Simulation summary

Calculations on Sr2La4Bi3O2 (I4/mmm) with r2SCAN+rVV10 yield a number of electrons in occupied 5d states per La atom of 1.9, an EF-referenced center of mass of the occupied La 5d partial DOS of -2.62 eV, a number of electrons in occupied 4f states per La atom of 0.2, an EF-referenced center of mass of the occupied La 4f partial DOS of -2.68 eV, a number of electrons in occupied 6s states per Bi atom of 1.6 and an EF-referenced center of mass of the occupied Bi 6s partial DOS of -10.97 eV. Calculations on Ca2MnRhO6 (C2/m) with r2SCAN+U yield a number of electrons in occupied 3d states per Mn atom of 4.8, an EF-referenced center of mass of the occupied Mn 3d partial DOS of -4.64 eV, a number of electrons in occupied 4d states per Rh atom of 7.0, an EF-referenced center of mass of the occupied Rh 4d partial DOS of -3.57 eV, a number of electrons in occupied 2p states per O atom of 5.1 and an EF-referenced center of mass of the occupied O 2p partial DOS of -3.41 eV. With r2SCAN+U, we obtain for SrLaFe2O6 (P21/m) a number of electrons in occupied 2p states per O atom of 5.1 and an EF-referenced center of mass of the occupied O 2p partial DOS of -3.12 eV. Calculations on Sc3InSe (P21/m) with r²SCAN yield a number of electrons in occupied 4p states per Se atom of 4.7 and an EF-referenced center of mass of the occupied Se 4p partial DOS of -5.22 eV. Calculations on Y3Fe2Al4 (P-1) with r²SCAN yield a number of electrons in occupied 4d states per Y atom of 2.2, an EF-referenced center of mass of the occupied Y 4d partial DOS of -1.93 eV, a number of electrons in occupied 3d states per Fe atom of 6.7, an EF-referenced center of mass of the occupied Fe 3d partial DOS of -2.57 eV, a number of electrons in occupied 3p states per Al atom of 2.4 and an EF-referenced center of mass of the occupied Al 3p partial DOS of -2.80 eV. With r²SCAN, we obtain for Pd3Bi2Te2 (C2/m) a number of electrons in occupied 4d states per Pd atom of 9.3, an EF-referenced center of mass of the occupied Pd 4d partial DOS of -3.27 eV, a number of electrons in occupied 6s states per Bi atom of 1.9, an EF-referenced center of mass of the occupied Bi 6s partial DOS of -11.07 eV, a number of electrons in occupied 6p states per Bi atom of 2.9 and an EF-referenced center of mass of the occupied Bi 6p partial DOS of -3.34 eV. With r²SCAN, we obtain for Zr2RhIn (P4/mmm) a number of electrons in occupied 5p states per In atom of 2.3 and an EF-referenced center of mass of the occupied In 5p partial DOS of -2.67 eV. Calculations on Y2PdGa6 (P-3m1) with r²SCAN yield a number of electrons in occupied 4d states per Y atom of 2.2, an EF-referenced center of mass of the occupied Y 4d partial DOS of -2.36 eV, a number of electrons in occupied 4d states per Pd atom of 9.2, an EF-referenced center of mass of the occupied Pd 4d partial DOS of -3.58 eV, a number of electrons in occupied 4s states per Ga atom of 1.0 and an EF-referenced center of mass of the occupied Ga 4s partial DOS of -6.49 eV. With r2SCAN+rVV10, we obtain for gallium sesquisulfide (Ga2S3) (R-3m) a number of electrons in occupied 4s states per Ga atom of 1.0, a gallium 4s band centre (filled states only, valence band top at zero) of -6.89 eV, a number of electrons in occupied 4p states per Ga atom of 1.7, a number of electrons in occupied 3p states per S atom of 4.5 and a sulfur 3p band centre (filled states only, valence band top at zero) of -2.42 eV. Calculations on ScPd6Cu5 (Cmmm) with r²SCAN yield a number of electrons in occupied 3d states per Sc atom of 1.7, an EF-referenced center of mass of the occupied Sc 3d partial DOS of -3.13 eV, a number of electrons in occupied 4d states per Pd atom of 9.4, an EF-referenced center of mass of the occupied Pd 4d partial DOS of -2.96 eV, a number of electrons in occupied 3d states per Cu atom of 9.8 and an EF-referenced center of mass of the occupied Cu 3d partial DOS of -2.20 eV. Calculations on Y5Mg5Fe4Al12Si6 (P4/mmm) with r²SCAN yield a number of electrons in occupied 4d states per Y atom of 2.5, an EF-referenced center of mass of the occupied Y 4d partial DOS of -2.47 eV, a number of electrons in occupied 3d states per Fe atom of 7.2, an EF-referenced center of mass of the occupied Fe 3d partial DOS of -2.02 eV, a number of electrons in occupied 3p states per Al atom of 2.4 and an EF-referenced center of mass of the occupied Al 3p partial DOS of -3.38 eV. With r2SCAN+rVV10, we obtain for C22H20N6O10Zn (P-1) a number of electrons in occupied 3d states per Zn atom of 10, a zinc 3d band centre (filled states only, valence band top at zero) of -4.42 eV, a number of electrons in occupied 2p states per C atom of 2.6, a carbon 2p band centre (filled states only, valence band top at zero) of -5.41 eV, a number of electrons in occupied 2p states per O atom of 4.8 and an oxygen 2p band centre (filled states only, valence band top at zero) of -4.01 eV. With r²SCAN, we obtain for half-Heusler UNiSn a number of electrons in occupied 5s states per Sn atom of 1.2, an EF-referenced center of mass of the occupied Sn 5s partial DOS of -7.52 eV, a number of electrons in occupied 5p states per Sn atom of 2.7 and an EF-referenced center of mass of the occupied Sn 5p partial DOS of -2.35 eV. Calculations on SrAg3In9 (C2/m) with r²SCAN yield a number of electrons in occupied 4d states per Ag atom of 9.8, an EF-referenced center of mass of the occupied Ag 4d partial DOS of -5.35 eV, a number of electrons in occupied 5s states per In atom of 1.3, an EF-referenced center of mass of the occupied In 5s partial DOS of -5.17 eV, a number of electrons in occupied 5p states per In atom of 2.1 and an EF-referenced center of mass of the occupied In 5p partial DOS of -3.46 eV. Calculations on denningite-type MnTe2O5 with r2SCAN+U yield a number of electrons in occupied 3d states per Mn atom of 5.2, a manganese 3d band centre (filled states only, valence band top at zero) of -2.53 eV, a number of electrons in occupied 5s states per Te atom of 1.4, a tellurium 5s band centre (filled states only, valence band top at zero) of -9.40 eV, a number of electrons in occupied 5p states per Te atom of 1.9 and a tellurium 5p band centre (filled states only, valence band top at zero) of -5.32 eV. Calculations on K2BiGaI6 (R3) with r2SCAN+rVV10 yield a number of electrons in occupied 3p states per K atom of 6.0, a potassium 3p band centre (filled states only, valence band top at zero) of -14.03 eV, a number of electrons in occupied 6s states per Bi atom of 2.0, a bismuth 6s band centre (filled states only, valence band top at zero) of -11.21 eV, a number of electrons in occupied 6p states per Bi atom of 2.3 and a number of electrons in occupied 4s states per Ga atom of 1.9. With r2SCAN+rVV10, we obtain for Cs4BeBi2 (R-3m) a number of electrons in occupied 5p states per Cs atom of 6.0, a cesium 5p band centre (filled states only, valence band top at zero) of -9.59 eV, a number of electrons in occupied 6s states per Bi atom of 1.7, a bismuth 6s band centre (filled states only, valence band top at zero) of -9.48 eV, a number of electrons in occupied 6p states per Bi atom of 4.3 and a bismuth 6p band centre (filled states only, valence band top at zero) of -0.75 eV. With r2SCAN+U, we obtain for Ba2NbWO6 (Fm-3m) a number of electrons in occupied 5p states per Ba atom of 5.9, a barium 5p band centre (filled states only, valence band top at zero) of -12.97 eV, a number of electrons in occupied 4d states per Nb atom of 2.6, a niobium 4d band centre (filled states only, valence band top at zero) of -5.73 eV, a number of electrons in occupied 5d states per W atom of 3.9 and a tungsten 5d band centre (filled states only, valence band top at zero) of -3.56 eV. With r²SCAN, we obtain for CoPd2Sn4 (R-3m) a number of electrons in occupied 3d states per Co atom of 8.0, an EF-referenced center of mass of the occupied Co 3d partial DOS of -1.58 eV, a number of electrons in occupied 4d states per Pd atom of 9.3, an EF-referenced center of mass of the occupied Pd 4d partial DOS of -3.72 eV, a number of electrons in occupied 5s states per Sn atom of 1.5 and an EF-referenced center of mass of the occupied Sn 5s partial DOS of -7.35 eV. Calculations on Y4Ir2Au (R-3m) with r²SCAN yield a number of electrons in occupied 4d states per Y atom of 2.1, an EF-referenced center of mass of the occupied Y 4d partial DOS of -2.42 eV, a number of electrons in occupied 5d states per Ir atom of 8.1, an EF-referenced center of mass of the occupied Ir 5d partial DOS of -2.61 eV, a number of electrons in occupied 5d states per Au atom of 9.5 and an EF-referenced center of mass of the occupied Au 5d partial DOS of -5.42 eV. Calculations on Rb2Mg2BiAs (P4mm) with r2SCAN+rVV10 yield a number of electrons in occupied 4s states per As atom of 1.8, an arsenic 4s band centre (filled states only, valence band top at zero) of -9.77 eV, a number of electrons in occupied 4p states per As atom of 4.9 and an arsenic 4p band centre (filled states only, valence band top at zero) of -1.70 eV. With r²SCAN, we obtain for ZrCrB4 (Cmmm) a number of electrons in occupied 4d states per Zr atom of 2.9, an EF-referenced center of mass of the occupied Zr 4d partial DOS of -4.11 eV, a number of electrons in occupied 3d states per Cr atom of 5.1, an EF-referenced center of mass of the occupied Cr 3d partial DOS of -2.95 eV, a number of electrons in occupied 2p states per B atom of 2.5 and an EF-referenced center of mass of the occupied B 2p partial DOS of -5.38 eV. Calculations on Ni5Cu2Sb (I4/mmm) with r²SCAN yield a number of electrons in occupied 5p states per Sb atom of 3.6 and an EF-referenced center of mass of the occupied Sb 5p partial DOS of -5.42 eV. With r2SCAN+rVV10, we obtain for CsGdTe4 (P4/nbm) a number of electrons in occupied 5p states per Cs atom of 6.0, a cesium 5p band centre (filled states only, valence band top at zero) of -9.30 eV, a number of electrons in occupied 5d states per Gd atom of 2.0, a number of electrons in occupied 4f states per Gd atom of 7.1, a gadolinium 4f band centre (filled states only, valence band top at zero) of -5.80 eV and a number of electrons in occupied 5s states per Te atom of 1.8.